DFT results

Task: estimate the PET-OMat-S (machine-learned potential) result for the (11-20) face of B82-Zr<sub>2</sub>Al (P6<sub>3</sub>/mmc, #194) (4.9 Å film).
Answer: γ<sub>surf</sub> 1.50 J/m²

Task: estimate the PBE result for the (001) face of baddeleyite-type TaNO (5.1 Å film).
Answer: E<sub>vac</sub> − E<sub>CBM</sub> 4.58 eV

Task: estimate the r2SCAN result for GdY2Fe9 (R3m).
Answer: D(E) averaged from about 0.4 eV below to about 0.4 eV above E<sub>F</sub> 0.787 states/eV per atom, near-E<sub>F</sub> spin polarization -57.07 % and maximum site-projected spin moment 6.483 μ_B

Task: estimate the optB88-vdW result for an isolated sheet of TiZrNTe<sub>2</sub> (R3m, #160) (2 layers).
Answer: D(E) averaged from about 0.2 eV below to about 0.2 eV above E<sub>F</sub> 0.411 states/eV per atom

Task: estimate the PBE+D3(BJ) result for an isolated sheet of WMo<sub>2</sub>S<sub>3</sub>Se<sub>3</sub> (Cm, #8) (1 layer) (remark: doubtful).
Answer: E<sub>vac</sub> − E<sub>CBM</sub> 3.95 eV

Q: What does PBE+D3(BJ) give for WSeS (P-6m2, #187)?
A: The unit cell dimension a is 3.214 Å and the unit cell dimension c is 12.46 Å.

Q: What does r2SCAN give for Ni<sub>3</sub>In<sub>2</sub>Sb<sub>2</sub> (C2/m, #12)?
A: The D(E) averaged from about 0.2 eV below to about 0.2 eV above E<sub>F</sub> is 0.458 states/eV per atom.

Task: estimate the r2SCAN+D3(BJ) result for an isolated sheet of ScCl<sub>3</sub> (R-3, #148) (2 layers).
Answer: cleavage energy 0.19 J/m²

Task: estimate the PBE result for a neutral vacant zirconium site in ordered Hf<sub>0.5</sub>Zr<sub>0.5</sub>O<sub>2</sub> (P-4m2, #115) (24-atom cell, from the pure elements).
Answer: energy of formation 15.98 eV

Q: What does PET-OMat-S (machine-learned potential) give for Ti<sub>3</sub>Co<sub>3</sub>Si<sub>2</sub>Ge (P-6, #174)?
A: The E<sub>f</sub> is -0.73 eV per atom.

Task: estimate the PET-OMat-S (machine-learned potential) result for the (010) surface of PdNiGeSi (Pmc21) (17.8 Å film).
Answer: γ<sub>surf</sub> 1.34 J/m²

Task: estimate the PBEsol result for a neutral Al interstitial in GaAlN2 (P3m1) (36-atom cell).
Answer: total spin magnetic moment of the cell 1 μ_B and maximum site-projected spin moment 0.212 μ_B

Q: What does PBEsol give for a substitutional tin impurity at the aluminum site (site 5 of 5) in Ca<sub>2</sub>CuAl<sub>7</sub> (Cmm2, #35) (1 in 21)?
A: The D(E) averaged from about 0.4 eV below to about 0.4 eV above E<sub>F</sub> is 0.281 states/eV per atom.

Task: estimate the PBEsol result for I substituting for S in a sheet of InS (1 in 18) (remark: doubtful).
Answer: ΔE<sub>sub</sub> 1.27 eV

Task: estimate the r2SCAN+D3(BJ) result for Mo<sub>3</sub>Se<sub>5</sub>Te (Cm, #8).
Answer: avg. interlayer spacing 6.624 Å

Q: What does HSE06 give for an isolated sheet of ordered PbS<sub>0.5</sub>Se<sub>0.5</sub> (remark: doubtful)?
A: The E<sub>vac</sub> − E<sub>CBM</sub> is 2.74 eV.

Q: What does WC give for the (010) surface of CoNiB2 (Amm2) (8.8 Å film)?
A: The D(E) averaged from about 0.2 eV below to about 0.2 eV above E<sub>F</sub> is 0.525 states/eV per atom.

Q: What does SevenNet-0 (machine-learned potential) give for a neutral Cu vacancy in CuO (P42/mmc) (32-atom cell, O-rich)?
A: The energy of formation is 0.14 eV.

Q: What does PBE give for a neutral vacant hafnium site (site 2 of 2) in ordered Hf<sub>0.75</sub>Zr<sub>0.25</sub>O<sub>2</sub> (P-42m, #111) (24-atom cell)?
A: The total spin magnetic moment of the cell is 4 μ_B and the maximum site-projected spin moment is 0.560 μ_B.

Task: estimate the PBEsol result for the (111) face of fluorite-type PtAl<sub>2</sub> (Fm-3m, #225) (3.4 Å film).
Answer: mean nearest-neighbour (NN) spacing 2.478 Å, vertical distance between the film's topmost and bottommost nuclei 1.152 Å and minimum atomic pair distance r<sub>min</sub> 2.478 Å

Task: estimate the PBEsol result for a substitutional nitrogen impurity at the oxygen site in delafossite PtCoO<sub>2</sub> (25% N).
Answer: unit cell dimension a 2.783 Å, unit cell dimension c 17.92 Å, ⟨d<sub>NN</sub>⟩ (dopant site, 4-fold coordination) 1.878 Å and lattice volume change on a per-atom basis -0.718 %

Task: estimate the PBE result for a substitutional selenium impurity at the sulfur site in MnS (R-3m, #166) (1 in 14).
Answer: total spin magnetic moment of the cell 0.000 μ_B and maximum site-projected spin moment 3.965 μ_B

Q: What does LDA give for a neutral vacant arsenic site (7-fold site) in ZrAs<sub>2</sub> (Pnma, #62) (24-atom cell)?
A: The D(E) averaged from about 0.4 eV below to about 0.4 eV above E<sub>F</sub> is 0.316 states/eV per atom.

Task: estimate the LDA result for an isolated sheet of CrMoAs<sub>2</sub>I<sub>2</sub> (remark: doubtful: the cells may differ in a second way, such as a distortion that only some of them made, so their differences needn't come from the stated change).
Answer: E<sub>f</sub> -0.09 eV per atom